DFT results

We ran r2SCAN+rVV10 shifted to the HSE06 gap on Ag2SnTe2Se (Cmc21, orthorhombic) and found that its refractive index at 589 nm (along a) is 3.17, its refractive index at 589 nm (along b) is 2.94 and its refractive index at 589 nm (along c) is 3.55. We ran r2SCAN+rVV10 shifted to the HSE06 gap on Na2MgHfTe4 (P2/m, monoclinic) and found that its refractive index at 589 nm (nearly perpendicular to the ab plane) is 3.10, its refractive index at 589 nm (along b) is 3.81 and its refractive index at 589 nm (at 6° from a) is 4.10. When TlCuF3 (I4/mcm) is calculated with r2SCAN shifted to the HSE06 gap, the refractive index at 589 nm (across c) is 1.91 and the refractive index at 589 nm (along c) is 1.98. When K2LiAgTe2 (Ibam) is calculated with r2SCAN+rVV10 shifted to the HSE06 gap, the refractive index at 589 nm (along a) is 2.50, the refractive index at 589 nm (along b) is 2.46 and the refractive index at 589 nm (along c) is 2.52. We ran r2SCAN+rVV10 shifted to the HSE06 gap on RbPuI4 (C2/m, monoclinic) and found that its refractive index at 589 nm (at 23° from a) is 1.86, its refractive index at 589 nm (along b) is 1.93 and its refractive index at 589 nm (at 38° from c) is 1.94. We ran r2SCAN shifted to the HSE06 gap on Ca3(AsO4)2 (R-3m) and found that its refractive index at 589 nm (across c) is 1.79 and its refractive index at 589 nm (along c) is 1.81. When LiMg2InTe4 (I-42m, tetragonal) is calculated with r2SCAN+rVV10 shifted to the HSE06 gap, the refractive index at 589 nm (across c) is 2.62 and the refractive index at 589 nm (along c) is 2.63. When Bi2O3(SeO4) (P1) is calculated with r2SCAN shifted to the HSE06 gap, the refractive index at 589 nm (nearly perpendicular to the ac plane) is 2.51, the refractive index at 589 nm (at 8° from a) is 2.55 and the refractive index at 589 nm (nearly perpendicular to the ab plane) is 3.16. We ran r2SCAN+U shifted to the HSE06 gap on Sn5W8O22 (P63/m, hexagonal) and found that its refractive index at 589 nm (across c) is 2.91 and its refractive index at 589 nm (along c) is 2.93. We ran r2SCAN shifted to the HSE06 gap on Bi2CuVO7 (P-1, triclinic) and found that its refractive index at 589 nm (at 8° from b) is 1.97, its refractive index at 589 nm (at 38° from c) is 2.21 and its refractive index at 589 nm (at 23° from a) is 2.50. When W3MoTe6Se2 (P-6m2, hexagonal) is calculated with r2SCAN+rVV10 shifted to the HSE06 gap, the refractive index at 589 nm (across c) is 4.74 and the refractive index at 589 nm (along c) is 3.80. When KCaAlH6 (P312, trigonal) is calculated with r2SCAN shifted to the HSE06 gap, the refractive index at 589 nm (across c) is 1.72 and the refractive index at 589 nm (along c) is 1.68.